Simulation summary

r2SCAN meta-GGA run on AlN (aluminum nitride) (P63mc), hydrogen on the nitrogen sublattice at a threading mixed dislocation with b = 1/3⟨11-23⟩, 1/3⟨11-23⟩(1-100) slip system, dislocation line along [0001], lowest-energy core configuration found, 1 defect per 10.0 Å of dislocation length (remark: this method missed its lab check in Si; the core shifts or is rebuilt, so it depends on the defects' spacing; may not be converged with the cell's size) finished: E_b to the dislocation (E_b > 0 attractive), E_F − E_VBM = 0.9 eV = 3.61 eV, E_b to the dislocation (E_b > 0 attractive), E_F − E_VBM = 3.58 eV = 4.81 eV
HSE06 hybrid DFT run on Ga dangling bond with three N back-bonds plus an added Cl atom near the interface between SiO2 and the polar faces of Al0.25Ga0.75N, depth 0.6 Å in Al0.25Ga0.75N from interface 1 between metal-polar (0001) Al0.25Ga0.75N and SiO2 (remark: one site in one model; shallow levels aren't counted; a lower structure may be missing; the passivant doesn't stay bonded at the defect; the defect moves or rebonds away from this site) finished: stable charge from the valence band maximum to the conduction band minimum of Al0.25Ga0.75N = 0.00 e
ωB97M-V/C-PCM//B3LYP-D4 run on Si–Sb bond cleavage in SiH2(OH)–SbH2 (cluster model of Sb-doped Si) by aqueous NH2O⁻, 3 added explicit waters, c(etchant) = 1 mol/L, along the associative path (remark: this method missed its lab check) finished: ΔG of the reactant complex vs. separated reactants (25 °C) = -29.9 kJ mol⁻¹, first transition-state free energy referenced to the reactants at infinite separation (silicon–oxygen bond formation, 25 °C) = 7.2 kJ mol⁻¹, ΔG of the first intermediate (adduct) vs. separated reactants at 25 °C = -45.9 kJ mol⁻¹, ΔG_TS2 relative to the free reactants (Si-Sb breaking, T = 25 °C) = -38.0 kJ mol⁻¹, second-intermediate free energy referenced to the free reactants (bond broken, entering group bonded to the centre, 25 °C) = -72.7 kJ mol⁻¹, Gibbs energy ΔG of transition state 3 (hydrogen transfer step) with respect to infinitely separated reactants at 25 °C = -33.3 kJ mol⁻¹
PBEsol on r2SCAN geometries run on NiAl intermetallic (Pm-3m), Cr at the Ni position, chemical potentials bounded by the elemental phases or spontaneous vacancy formation, competing compounds not considered (remark: not checked against measurements) finished: Cr impurity formation energy in the Ni-rich limit, referenced to bulk Cr = 1.92 eV, Cr impurity formation energy in the Al-rich limit, referenced to bulk Cr = 0.80 eV
r2SCAN-D4/SMD//B3LYP-D4 with no outer waters run on aqueous conversion of [Zn(C4H13N3)(H2O)3]²⁺ (octahedral, singlet, ligand bound by 3 amine N) to [Zn(C4H13N3)(H2O)]²⁺ (tetrahedral, singlet, ligand bound by 3 amine N), balanced by liquid water; ligand, in any protonation state: diethylenetriamine (remark: not checked against measurements) finished: standard ΔG at 25 °C = 8.4 kJ mol⁻¹
DD-r2SCAN run on corundum (Al2O3), defect pair of Hf at the Al position and Ge at the Al position, lowest-energy configuration for each charge state (remark: not checked against measurements) finished: V_rel (q = 0) = 19.4 Å3, formation energy sensitivity to equibiaxial tensile strain in the (001) plane for the defect with charge 0, ∂E_form/∂ε = -583 meV/%, slope of defect formation energy vs. axial tensile strain, uniaxial stress in the [100] direction, q = 0 = -206 meV/%
DFT-LDA run on t-phase Hf0.5Zr0.5O2 (P42/nmc) with 12.5% Ga (cation-site basis) and 3.12% compensating O vacancies (O-site basis), epitaxially strained to the (111) plane of the polar phase at 0% biaxial strain, in its own lowest-energy orientation, single Hf14Zr14Ga4O62 SQS (remark: the same calculation in r2SCAN+rVV10 missed its lab check; the tetragonal cell is distorted, and is tetragonal only on average) finished: relative energy with respect to the ferroelectric Pca2_1 film = -37.8 meV per formula unit
HSE06 hybrid DFT run on HfSiO4 (I41/amd), Au on Si's site, with the pure elements as reservoirs (remark: not checked against measurements) finished: formation energy (charge -3, Fermi level at VBM) = 23.53 eV
HSE06 hybrid DFT run on monoclinic HfO2 (P21/c), F on O's site next to Sc on Hf's site, in its lowest form at each charge (remark: not checked against measurements) finished: V_rel (q = +1, E_F = VBM) = 0.6 Å3, Ω_rel for q = +1 with E_F at the conduction-band minimum = 0.7 Å3
RPBE run on Ni, Ni-vacancy-assisted migration of Ni-site Mo, path: the lowest for long-range travel finished: migration energy barrier = 1.08 eV
PBEsol on r2SCAN geometries run on Ti_i in amorphous W50Si20N30, initial guess: largest voids, structure relaxed, mean across sites (remark: the same calculation in r2SCAN missed its lab check; a learned potential made the glass; other atoms move most in some hops; the glass settled further at some sites; single hops understate the barrier to diffusion) finished: lowest single-hop migration barrier = 1.80 eV, solution energy at the easiest hop's saddle against bulk Ti = 0.23 eV
HSE06 on r2SCAN+rVV10 geometries run on tetragonal (P42/nmc) ZrO2 with Ca on 3.12% of the cation sites and Nb on 6.25% of the cation sites, stress-free, one quasi-random Zr29Nb2CaO64 cell (remark: the same calculation in r2SCAN+rVV10 missed its lab check) finished: relative energy with respect to the ferroelectric Pca2_1 phase = 19.6 meV per formula unit